r²SCAN+rVV10 predicts that the reaction O-[C3H9Si]* + HfI4 → O-HfI3* + [C3H9Si]I at a full inhibitor layer of (dimethylamino)trimethylsilane (bound by SiMe3(NMe2) + H* → SiC3H9* + C2H7N; 2.8 per nm²) on amorphous SiO2 with 4.1 OH per nm² (1.45 nm² cell) (remark: one patch of a glass that a learned potential made; the slab has a lower form) has a reacting Si-I distance at the transition state of 3.08 Å, a reacting Hf-O distance at the transition state of 2.09 Å, a reacting Si-O distance at the transition state of 2.34 Å and a reacting Hf-I distance at the transition state of 2.84 Å.